Simulation summary

We ran PBEsol ΔSCF on r2SCAN geometries on F on O's site next to a vacancy of Zr in monoclinic ZrO2 (P21/c) (charge -3, on the O site with 3 Zr at 2.05 to 2.16 Å, atom: Zr with 6 O at 2.06 to 2.25 Å and 1 F at 2.18 Å, 2.2 Å from the defect) (remark: such values missed their lab check, which had only other elements) and found that its core-level Zr 3d binding-energy shift (relative to the perfect crystal) is -0.34 eV.
We ran r2SCAN+rVV10 on RP Ca₄Ti₃O₁₀ (space group P21/c, zero stress) (remark: not checked against measurements; the Ruddlesden-Popper cell can't hold tilts that may lower it) and found that its mean bond length of Ca is 2.434 Å, its shortest bond of Ca is 2.272 Å, its effective coordination number of Ca is 6.9, its largest displacement of Ca from its ideal site is 0.23 Å, its mean bond length of Ti is 1.951 Å and its shortest bond of Ti is 1.924 Å.
We ran harmonic transition-state theory on rev-vdW-DF2 on splitting of SiF₂(CH₃)₂* into co-products SiF₂CH₃* and CH₃* on the (0001) face of ruthenium (remark: this method missed its lab check on barriers) and found that its log10 of the forward rate constant in s⁻¹ (200 °C) is 3.1, its log10 of the forward rate constant in s⁻¹ (300 °C) is 4.4, its log10 of the forward rate constant in s⁻¹ (400 °C) is 5.3, its log10 of the backward rate constant in s⁻¹ (300 °C, per site at unit coverages) is -2.3 and its log10 of the reaction probability per collision from the gas (300 °C) is -8.2.
When the electron-induced ion-pair dissociation of gaseous Mo(C₂H₄)(CO)₄ into CO⁺ and Mo(C₂H₄)(CO)₃⁻ is calculated with r2SCAN-D4//ωB97X-D3(BJ) (remark: not checked against measurements), the thermochemical threshold energy at 0 K is 13.85 eV.
We ran PBEsol on HSE06 geometries on an interstitial iron atom (Feᵢ) in β-silicon nitride (P6₃/m) (charge +2, spin 2, about Ci symmetry, nucleus: Si with 4 N at 1.70 to 1.77 Å, 2.84 Å from the atom with the most spin, mean of 2 alike) and found that its net spin on the atom (in its Voronoi cell) is 0.002 electrons.
When the reaction of H₃O⁺(aq) with the SiO₂ model cluster Si(OSiH₃)₂Cl-OSiH₃ that hydrolyzes the Si–O bond (1 M etchant, 3 more waters treated explicitly, associative channel) is calculated with r2SCAN-D4/SMD//B3LYP-D4 (remark: this method missed its lab check; probably too high, as the hydronium must stay beside the bond), the Gibbs energy of the reactant complex relative to the separated reactants (25 °C) is 41.4 kJ/mol, the Gibbs energy of the first transition state relative to the separated reactants (Si-O forms, 25 °C) is 78.3 kJ/mol, the Gibbs energy of the intermediate relative to the separated reactants (adduct, 25 °C) is 74.9 kJ/mol, the Gibbs energy of the second transition state relative to the separated reactants (Si-O breaks and 2 H transfers, 25 °C) is 117.1 kJ/mol and the Gibbs energy of the product complex relative to the separated reactants (25 °C) is 54.6 kJ/mol.
We ran r²SCAN on a tungsten-on-silicon substitution (W(Si)) in sinoite (disilicon dinitride oxide) (remark: the spin is unsure) and found that its local moment on the W atom (charge -1, in its PAW sphere) is 0.72 μB.
When the reaction RhCp(CO)2* + H* → Rh(CO)2* + CpH* on Rh(211) is calculated with RPBE//rev-vdW-DF2 (remark: a bond is so stretched that an adsorbate may be little more than its pieces; the saddle is only one stage's, and another may be higher; DFT didn't follow the whole path), the activation barrier from the separately adsorbed reactants is 0.88 eV.
When gaseous Sb(OH) (name: hydroxoantimony) is calculated with binary-encounter-Bethe (BEB) theory on Hartree-Fock orbitals with an ωB97M-V threshold (remark: not checked against measurements), the electron-impact ionization rate coefficient (Maxwellian electrons, kT = 2 eV) is 5.4e-16 m³/s, the electron-impact ionization rate coefficient (Maxwellian electrons, kT = 3 eV) is 3e-15 m³/s, the electron-impact ionization rate coefficient (Maxwellian electrons, kT = 5 eV) is 1.4e-14 m³/s and the electron-impact ionization rate coefficient (Maxwellian electrons, kT = 10 eV) is 5.7e-14 m³/s.
When a surface O atom (bonded to H and 2 Hf; 0.3 Å below the adsorbate-free surface's top heavy atom) beside the adsorbed product of the step O-H* + Hf(OtBu)4 → O-Hf(OtBu)3* + tBuOH on hydroxylated monoclinic HfO2(-111), with 2.3 terminal OH and 2.3 bridging OH per nm² (coverage 0.76 per nm²) is calculated with PBEsol ΔSCF on r2SCAN+rVV10 geometries (remark: its lab check passed, but had no case like this; the product may have lower forms), the core-level O 1s binding energy (from the vacuum level of the adsorbate-free surface, calibrated to one measured line) is 536.28 eV and the core-level O 1s binding-energy shift (relative to the substrate's own line) is 0.93 eV.
We ran ωB97M-V//ωB97X-D3(BJ) on gaseous PH(OH) (name: hydrido(hydroxo)phosphorus) and found that its change in the cation's energy on relaxing from the neutral's geometry is -0.19 eV and its change in the anion's energy on relaxing from the neutral's geometry is -0.31 eV.
We ran LDA on a parallel bilayer of BN in Ab Bc stacking (under a vertical pressure of 1 GPa, sites lettered from the bottom, anions in capitals) (remark: not checked against measurements) and found that its valence band maximum relative to the vacuum above is -5.964 eV and its conduction band minimum relative to the vacuum above is -1.673 eV.
We ran LDA on r2SCAN+rVV10 geometries on the short-circuited MoN(0001)/Pca2_1-Hf₀.₅Zr₀.₅O₂(001)/MoN(0001) heterostructure with each electrode terminated by its N plane (8 cation planes in the ordered alloy film, lattice mismatch taken up by straining the NiAs-type MoN, sharp-interface monodomain model, polarization relative to the cubic fluorite parent) (remark: the same calculation in HSE06 missed its lab check; the electrode is strained by up to 8.1%; an electrode reconstructed) and found that its electron barrier (interface that the polarization points away from) is 2.26 eV, its electron barrier (interface that the polarization points toward) is 2.58 eV, its hole barrier (interface that the polarization points away from) is 1.76 eV and its hole barrier (interface that the polarization points toward) is 1.43 eV.
We ran r²SCAN on F on O's site in amorphous In-Ga-Zn oxide (In:Ga:Zn = 2:1:3) (charge -1, as a fluoride ion, with two electrons trapped near it, with F bonded to In at 2.12 Å, In at 2.15 Å) (remark: a learned potential made the glass; the ion has left its site, so it's more like an interstitial near a neutral vacancy; in a larger cell the conduction band may take its electrons) and found that its highest harmonic wavenumber of the defect's atoms, with the host held is 443 cm-1 and its Bader charge of that F is -0.79 e.
When Y on Si's site in diamond cubic Si (Fd-3m) (in its lowest form at each charge) is calculated with HSEsol, the relaxation volume (charge +1, Fermi level at the valence band top) is 9.2 Å³, the relaxation volume (charge +1, Fermi level at the conduction band bottom) is 6.5 Å³, the slope of the formation energy with tensile biaxial strain in the (001) plane (charge +1, Fermi level at the valence band top, minimum over orientations) is -141 meV/%, the slope of the formation energy with tensile biaxial strain in the (001) plane (charge +1, Fermi level at the valence band top, maximum over orientations) is -37 meV/%, the slope of the formation energy with tensile strain under uniaxial stress along [110] (charge +1, Fermi level at the valence band top, minimum over orientations) is -91 meV/% and the slope of the formation energy with tensile strain under uniaxial stress along [110] (charge +1, Fermi level at the valence band top, maximum over orientations) is -17 meV/%.
When an interstitial hydrogen atom (Hᵢ) in rutile stannic oxide (q = +1, w/o free-carrier scattering, directional avg.) is calculated with r2SCAN + T-matrix and Boltzmann transport (remark: this method missed its lab check on dopants that give free carriers; the defect's scattering is probably a little low), the threshold defect concentration (lowering the lattice thermal conductivity at 300 K by 10%) is 8.7e+19 cm⁻³.
We ran HSE06 on r2SCAN+rVV10 geometries on single-layer BN stacked on polar single-layer CuBiP₂Se₆ (√7×√7/1×1 supercell, twist angle 19°, polar layer strained to match, its polarization pointing away from BN, which is on its Cu-free side) (remark: not checked against measurements) and found that its valence band maximum relative to the vacuum above (at 0.50 of the way from Γ to M in the supercell's folded zone) is -6.207 eV, its share of the valence band maximum on layer 1 from the bottom is 99 %, its share of the valence band maximum on layer 2 from the bottom is 1 %, its conduction band minimum relative to the vacuum above (at Γ in the supercell's folded zone) is -4.014 eV, its share of the conduction band minimum on layer 1 from the bottom is 100 % and its share of the conduction band minimum on layer 2 from the bottom is 0.00 %.
When an O atom (bonded to 1 Ga and 2 Zn at 1.83 to 1.92 Å) in amorphous mixed oxide of indium, gallium and zinc in the atomic proportions 4:2:3 (sample 6, generated by quenching, no defect introduced) is calculated with HSE06 on r2SCAN geometries (remark: such values missed their lab check; a learned potential made the glass), the quadrupole coupling C_Q of ¹⁷O is 3.75 MHz.
When H* + Ta(C₂H₅)I₄* → C₂H₆* + TaI₄* on Al-terminated Al₃Ta(110) is calculated with RPBE//rev-vdW-DF2, the activation barrier from the separately adsorbed reactants is 0.60 eV.
We ran r2SCAN-D4//ωB97X-D3(BJ) on the gas-phase dissociation TiF2(OH)2 → TiF2(OH) + OH (remark: not checked against measurements) and found that its bond dissociation energy at 0 K is 4.72 eV.
We ran r²SCAN on a Zn atom (bonded to 5 O; 2.84 Å from the defect) at interstitial H (charge -1; as H on metal; nearest metals Zn at 1.6 Å, Ga at 2.0 Å, Zn at 2.2 Å, Zn at 2.8 Å and Ga at 2.9 Å) in non-crystalline InGaZnO₄ formed by cooling at 3 kelvin per picosecond (remark: such values missed their lab check; a learned potential made the glass; usually not the lowest form at this charge) and found that its quadrupole coupling C_Q of ⁶⁷Zn is 17.1 MHz and its field-gradient asymmetry η is 0.44.
When an N atom (in a molecule with no bond to the surface; bonded to 2 C and Hf; one of 4 alike) of intact adsorbed Hf(NEtMe)4 on amorphous SiO2 with 4.1 Si-CH3 per nm² (coverage 0.69 per nm²) is calculated with PBEsol ΔSCF on r2SCAN+rVV10 geometries (remark: its lab check passed, but had no case like this; one small patch, and a learned potential made the glass), the core-level N 1s binding energy (from the vacuum level of the adsorbate-free surface, calibrated to one measured line) is 402.23 eV.
We ran LDA on antipolar orthorhombic (Pbca) ZrO2 with Al on 3.12% of the cation sites and Ta on 3.12% of the cation sites (stress-free, one quasi-random Zr30AlTaO64 cell) (remark: not checked against measurements) and found that its energy relative to the polar Pca21 phase is -9.4 meV per formula unit.
When the wet-etch step in which HF and H₃O⁺ in water jointly break the Si-N bond of the SiCN cluster model Si(CH₃)(NH₂)₂-NHSiH₃ (explicit solvation by 3 extra waters, 1 molar etchant in preassociated form, associative channel) is calculated with ωB97M-V/SMD//B3LYP-D4 (remark: this method missed its lab check), the electronic energy of the third intermediate relative to the separated reactants (adduct) is -167.1 kJ/mol and the electronic energy of the product complex relative to the separated reactants is -230.3 kJ/mol.
We ran r2SCAN+rVV10 on Fe substituting for Se in free-standing monolayer 2H-WSe₂ (remark: a lower bound, as the guest's own compounds aren't counted; not checked against measurements) and found that its formation energy when neutral (W-rich, with Fe from bcc Fe) is 3.25 eV and its formation energy when neutral (Se-rich, with Fe from bcc Fe) is 4.06 eV.
We ran B2GP-PLYP-D3(BJ)//ωB97X-D3(BJ) on the Br⁻ + GeFBr₂⁺ ion-pair channel of gas-phase GeFBr₃ under electron impact (remark: not checked against measurements) and found that its thermochemical threshold energy at 0 K is 8.44 eV.
When an ordered monolayer of the carboxylic acid C12H24O3 (R-COOH → RCOO* + ½ H2, R = 11-hydroxyundecyl) on bare W(110) is calculated with optB88-vdW on rev-vdW-DF2 geometries (remark: not checked against measurements; a small difference, which magnifies errors; at one density or more, a carboxylate has bent over, and binds through its carbon too), the reaction energy per added molecule (on going from 3.54 to 4.04 per nm², negative if favourable) is -3.1 eV.
When polar orthorhombic Hf₀.₅Zr₀.₅O₂ (space group 29) with cation-site Mn at 6.25% and compensating O vacancies on 3.12% of the O sublattice (fully relaxed Hf₁₅Zr₁₅Mn₂O₆₂ supercell, one special quasi-random structure) is calculated with r2SCAN+rVV10, the effective coordination number of Mn is 5.4, the mean bond length of Mn is 2.163 Å, the effective coordination number of Hf is 6.6, the mean bond length of Hf is 2.124 Å, the effective coordination number of Zr is 6.6 and the mean bond length of Zr is 2.139 Å.
When Al_Ti in a-TiB₂ (mean across local environments, one per site) is calculated with PBEsol on r2SCAN geometries (remark: not checked against measurements; a learned potential made the glass), the substitution energy (against bulk Al and bulk Ti) is 1.96 eV.
We ran transition-state theory on r2SCAN+rVV10 on the reaction Hf(NMe2)4 → HfC8H24N4(H2)* (in which the surface's O-H bond parts, with what it took from the surface in brackets; Hf(NMe2)4 = tetrakis(dimethylamido)hafnium) at a full inhibitor layer of acetic acid (bound by AcOH + OH* → C2H3O2* + H2O; 3.4 per nm²), less one molecule per cell, on amorphous WO₃ with 4.1 OH/nm² (model of the native oxide on W) (1.46 nm² supercell, gas pressure 10 Pa) (remark: not checked against measurements; one patch of a glass that a learned potential made; with estimated vibrations) and found that its log10 of the net rate per site in s⁻¹, ignoring competing reactions (150 °C) is 3.8, its log10 of the net rate per site in s⁻¹, ignoring competing reactions (250 °C) is 2.3 and its log10 of the net rate per site in s⁻¹, ignoring competing reactions (350 °C) is 1.1.
We ran r2SCAN+rVV10 on monoclinic (P21/c) ZrO2 with Gd on 3.12% of the cation sites, Ga on 3.12% of the cation sites and compensating vacancies on 1.56% of the O sites (stress-free, one quasi-random Zr30GdGaO63 cell) and found that its monoclinic angle is 99.1 degrees and its volume per cation site is 35.17 Å³.
We ran ωB97M-V/SMD//B3LYP-D4 with 12 explicit outer waters on the ligand substitution [Ga(H₂O)₆]³⁺ + C₃H₆NO₃⁻ → [Ga(C₃H₆NO₃)(H₂O)₄]²⁺ + 2 H₂O in water (ligand, in any protonation state: L-serinate) (remark: this method missed its lab check; the method's mean absolute error on like measurements is 1.8 log units) and found that its log10 of the binding constant at 25 °C is 9.7 and its standard Gibbs energy of reaction at 25 °C is -55.6 kJ/mol.